First-principles data

## PdAuZn in I4mm, #107
DFT-PBEsol results
second-order elastic constant C13: 161.6 GPa
second-order elastic constant C33: 169.9 GPa
second-order elastic constant C44: 72.89 GPa
ν_H: 0.407
v_L (polycrystal): 3.910 km s⁻¹
aggregate shear-wave velocity V_S: 1.551 km s⁻¹

## PdAuIn2 in P-3m1, #164
DFT-PBEsol results
D(E) averaged from about 0.2 eV below to about 0.2 eV above E_F: 0.406 states/eV per atom
mean Fermi velocity ⟨v_F⟩: 9.435 10⁵ m/s
shear modulus (VRH average): 15.50 GPa
aggregate Young's modulus Y (VRH): 44.21 GPa
second-order elastic constant C11: 104.7 GPa
second-order elastic constant C12: 99.66 GPa

## ZnCd3SSeTe2 in Cm
Stillinger-Weber (force field) results
shear modulus (VRH average): 26.42 GPa
aggregate Young's modulus Y (VRH): 68.13 GPa
largest normal-mode wavenumber at the simulation cell's Brillouin-zone center: 392.5 cm⁻¹
mixing enthalpy with respect to I-42m Cd4SSeTe2 and I-42m Zn4SSeTe2: 6.529 meV atom⁻¹
ν_H: 0.289
v_L (polycrystal): 3.993 km s⁻¹

## Al2TaNbS8 in Immm, #71
DFT-HSE06 results
volume per atom: 20.0 A^3/atom